## Al₅As₃S₃ (0 1 0) [Pc]
r2SCAN+rVV10 results
specific surface energy: 0.54 J/m^2

## ordered Mg₀.₃Zn₀.₇F₂ (0 1 0) [Cmmm]
DFT-r2SCAN results
specific surface energy: 0.63 J/m^2

## AcCdSbSe (0 1 0) [Pmmn]
r2SCAN+rVV10 results
specific surface energy: 0.66 J/m^2

## LiNi₂O₄ spinel (1 0 0)
DFT-r2SCAN results
specific surface energy: 0.88 J/m^2

## La15TcO16Se4S8 [Pm], (101) surface
DFT-r2SCAN results
remark: perhaps lowered by a distortion
specific surface energy: 0.76 J/m^2

## LuAlO₃ (1 0 0) [Pnma]
DFT-r2SCAN results
specific surface energy: 1.75 J/m^2

## La₂ZnO₄ (1 0 3) [I4/mmm]
DFT-r2SCAN results
specific surface energy: 0.76 J/m^2

## MnP-type PdGe [Pnma], (101) surface
DFT-r2SCAN results
specific surface energy: 1.20 J/m^2

## TaMo7Ge16 [I4/mmm], (103) surface
DFT-r2SCAN results
specific surface energy: 1.68 J/m^2

## LaTi₃NbN₅ (0 0 1) [Pmmn]
DFT-r2SCAN results
specific surface energy: 1.01 J/m^2

## Zn3As2Se6 [I-43m], (100) surface
r2SCAN+rVV10 results
specific surface energy: 0.57 J/m^2

## VNiPt (1 5 1) [Cmcm]
DFT-r2SCAN results
specific surface energy: 2.27 J/m^2